Calculated properties

Ca2CuAg (#38) by r²SCAN+rVV10 => magnetic moment per atom 0.0 μ_B/atom
La3HfO (Pm-3m) by r²SCAN+rVV10 => magnetic moment per atom 0.0 μ_B/atom
Y15CrAu16 (#225) by r²SCAN (remark: the magnetic order is undecided) => magnetic moment per atom 0.1 μ_B/atom
La4Ir2I (#166) by r²SCAN+D4 => magnetic moment per atom 0.0 μ_B/atom
ordered GaSe0.75S0.25 (#187) by HSE06+D3 => magnetic moment per atom 0.0 μ_B/atom
RuIn31Sb32 (P-43m) by r²SCAN+rVV10 => magnetic moment per atom 0.0 μ_B/atom
AlGeSe (#166) by r²SCAN+rVV10 => magnetic moment per atom 0.0 μ_B/atom
BiInSe3 (#62) by r²SCAN+rVV10 => magnetic moment per atom 0.0 μ_B/atom
Sr8Ta15NbO48 (#1) by r²SCANh => magnetic moment per atom 0.0 μ_B/atom
ordered Mg0.2Cd0.8O (#166) by r²SCAN => magnetic moment per atom 0.0 μ_B/atom
orthorhombic GdMnO3 by r²SCAN => magnetic moment per atom 0.6 μ_B/atom
CuGa5Se8 (#5) by r²SCAN => magnetic moment per atom 0.0 μ_B/atom
Ta6ReAu (#123) by r²SCAN+rVV10 => magnetic moment per atom 0.0 μ_B/atom
ordered MgTe0.8S0.2 (#82) by r²SCAN+rVV10 => magnetic moment per atom 0.0 μ_B/atom
Mg8Rh4B (#227) by r²SCAN => magnetic moment per atom 0.0 μ_B/atom
Ni3AlO6 (#164) by r²SCANh (remark: the magnetic order is undecided) => magnetic moment per atom 0.2 μ_B/atom